Cl⁻ binding to [Ga(H2O)6]³⁺ in water to give [GaCl(H2O)5]²⁺ and H2O; ωB97M-V/C-PCM//B3LYP-D4 with no outer waters (remark: the same calculation in ωB97M-V/SMD missed its lab check); log10 of the binding constant at 25 °C 14.2
the gas-phase dissociative electron attachment e⁻ + As(vinyl)3 → As(vinyl)2⁻ + C2H3; ωB97M-V//ωB97X-D3(BJ) (remark: not checked against measurements); thermochemical threshold energy at 0 K 1.60 eV
clean Mo(110) vs. amorphous SiO2 with 4.1 OH/nm², initial uptake of tricarbonyl(trimethylenemethane)ruthenium after the inhibitor butylphosphonic acid (100 Pa; a full layer wherever it stays), under 10 Pa of precursor; transition-state theory on r2SCAN+rVV10 (no better than guessing on published processes) (remark: this method missed its lab check on sticking probabilities; first steps on ideal surfaces, not a film's selectivity; one patch of a glass that a learned potential made; the reference surface relaxed to a lower form; the slab has a lower form; this approach missed its lab check on selectivity; uptake on Mo(110) may be too low; uptake on SiO2 may be too high); log10 of the uptake rate on Mo(110) over that on SiO2 (150 °C) -72.0; log10 of the uptake rate on Mo(110) over that on SiO2 (250 °C) -58.4; log10 of the uptake rate on Mo(110) over that on SiO2 (350 °C) -49.2
thermal ALD of Al3Sc on Al/Sc-terminated Al3Sc(111) from ScCp3, then Al(CH3)3, then H2, doses: 10 Pa for 2 s then 100 Pa for 10 s then 100 Pa for 10 s, with 5 s purges; a mean-field microkinetic model on optB88-vdW//rev-vdW-DF2 (worse than guessing on published processes) (remark: this model missed its lab check; the precursor already loosens a ligand as it lands; the model has no sink for the precursor's carbon, so any that stays limits growth; saturation is unsure, as dense layers rebuild the surface; no growth of Al3Sc, with solid Sc4C3 favoured; that may be false, as this functional puts deposition too far uphill); net Al growth per cycle (100 °C) 0.00 atoms/nm²; net Sc growth per cycle (100 °C) 0.00 atoms/nm²
pristine Mo(110), bis(ethylbenzene)molybdenum adsorbed on a full inhibitor layer of butanethiol (bound by BuSH → C4H9S* + ½ H2; 5.9 per nm²), less one molecule per cell,, 1.54 nm² slab cell, gas phase at 10 Pa; transition-state theory on rev-vdW-DF2//r2SCAN+rVV10 (remark: not checked against measurements; a structure isn't fully relaxed; with estimated vibrations); log10 of the equilibrium fractional coverage by the intact molecule, ignoring reactions (250 °C) -10.1
zinc blende GaAs (F-43m, no. 216), Hf_Ga defect; DFT-r2SCAN; distance from the Hf atom to its nearest neighbour, As (charge +1) 2.57 Å; displacement of the Hf atom from the lattice site (charge +1) 0.13 Å; distance from the Hf atom to its nearest neighbour, As (charge 0) 2.56 Å; displacement of the Hf atom from the lattice site (charge 0) 0.03 Å
low quartz (SiO2), Zr_Si defect, charge -1, spin 1/2, about C2 symmetry, nucleus: O with 2 Si at 1.61 to 1.62 Å, 3.52 Å from the atom with the most spin, mean of 2 alike; r2SCAN on HSE06 geometries (remark: a lower, rearranged state exists; in a test radical the isotropic part was over 25% off the all-electron value); isotropic ¹⁷O hyperfine coupling a -14.1 MHz; axial ¹⁷O hyperfine coupling b (A∥ = a + 2b) -0.67 MHz
C2 adsorbed on Si-terminated Mo5Si3(110); RPBE//rev-vdW-DF2 (remark: the same calculation in rev-vdW-DF2 missed its lab check); formation energy (against CH4(g) and H2(g)) 4.80 eV
C6H6* dissociation to cyclo[CCHCHCHCHCH]* and H* over Ru(10-15); r2SCAN+rVV10//rev-vdW-DF2 (remark: the same calculation in rev-vdW-DF2 missed its lab check); activation barrier from the adsorbed reactant 0.34 eV; energy of the transition state relative to the gas-phase reactant -2.54 eV
tetragonal P42/nmc phase of ZrO2 with Sn on 6.25% of the cation sublattice and charge-uncompensated vacancies on 3.12% of the O sublattice, 0 GPa, Zr30Sn2O62 quasirandom supercell, single configuration; DFT-HSE06 (remark: not checked against measurements); mean optical permittivity 4.88
In at the coincidence interface of Cu(111) with Si-terminated 3C-SiC(111), one solute atom per 0.72 nm², matched at 13:9 surface cells, rotated by 13.9°, SiC strained by -1.4% and -1.4%; RPBE (remark: the same calculation in r2SCAN missed its lab check; an idealized interface, with no sites tried inside the SiC; the conductor would break within itself first; includes a transfer of charge that parted faces wouldn't have); Rice-Wang change in the work of separation per solute atom (negative if embrittling) (solute on the SiC fracture surface) -1.65 eV
Si(111) with CH3 chemisorbed on all top-layer Si atoms, one per atom, surface C atom (bonded to 3 H, and to B of the adsorbate; 2.7 Å above the adsorbate-free surface's top heavy atom) beside reacted BF3 (split into CH3BF2 (with CH3 from the slab, with no bond to the surface) and F (on Si)), surface concentration Γ = 0.87 nm⁻²; HSE06 ΔSCF on r2SCAN+rVV10 geometries (remark: its lab check passed, but had no case like this; other products may be lower); core-level C 1s binding energy (from the vacuum level of the adsorbate-free surface, calibrated to one measured line) 289.34 eV